Computed values

Q: What does rVV10 give for a sheet of monoclinic ZrReS4 (C2/m) (2 layers) (remark: doubtful: the cells may differ in a second way, such as a distortion that only some of them made, so their differences needn't come from the stated change)?
A: The computed band gap is 0.00 eV.

Q: What does r²SCAN give for a rhenium-for-manganese substitution in cubic MnFeSi2 (Fm-3m) (1 in 8)?
A: The lattice constant a is 5.524 Å, the mean distance from the doped site to its 8 nearest neighbours is 2.463 Å and the change in volume per atom is 2.007 %.

Q: What does SevenNet-0 (machine-learned potential) give for neutral antisite magnesium on the zinc sublattice in hexagonal ordered Mg0.875Zn0.125 (P-6m2) (48-atom cell, Zn-rich)?
A: The formation energy is 0.02 eV.

Task: estimate the PBEsol result for tetragonal La2Pd2In (P4/mbm) (remark: doubtful).
Answer: density of states within about 0.2 eV of the Fermi level 0.580 states/eV per atom

Q: What does LDA give for a cadmium-for-gallium substitution in B2 CoGa (1 in 16) (remark: doubtful: it includes the strain energy of another functional's geometry)?
A: The substitution energy is 1.57 eV.

Task: estimate the r²SCAN+rVV10 result for a nickel-for-vanadium substitution in rhombohedral Zr2TiVN4 (R3m) (1 in 4) (remark: doubtful: it includes the strain energy of another functional's geometry).
Answer: substitution energy 2.97 eV

Task: estimate the PBEsol result for Ge substituting for Al (next to 6 Al, 4 Co, 2 Ni and 2 Ru) in Ru2Co3NiAl6 (Pmmm) (1 in 12).
Answer: substitution energy 0.60 eV

Task: estimate the PBEsol result for the (100) surface of WFeIr2 (I4/mmm) (7.7 Å film).
Answer: density of states within about 0.2 eV of the Fermi level 1.054 states/eV per atom, spin polarisation near the Fermi level -11.56 % and largest spin moment on one atom 2.600 μB

Q: What does vdW-DF-C09 give for the (101) surface of K2RuCl4Br2 (I4/mmm) (11.4 Å film)?
A: The computed band gap is 0.00 eV.

Q: What does AM05 give for a neutral magnesium monovacancy (site 2 of 2) in hexagonal CaMg6Y (P-6m2) (48-atom cell)?
A: The density of states within about 0.4 eV of the Fermi level is 0.718 states/eV per atom.

Task: estimate the r²SCAN result for a tellurium-for-bromine substitution (4-fold site) in orthorhombic Na2FeBr4 (Cmmm) (1 in 16) (remark: doubtful: the smearing may have much effect on the result).
Answer: lattice constant a 8.450 Å, lattice constant b 11.70 Å, lattice constant c 4.073 Å, mean distance from the doped site to its 4 nearest neighbours 2.834 Å and change in volume per atom 2.017 %

Q: What does r²SCAN+D3(BJ)-ATM give for orthorhombic Ag7Cu (Cmmm)?
A: The density of states within about 0.4 eV of the Fermi level is 0.249 states/eV per atom.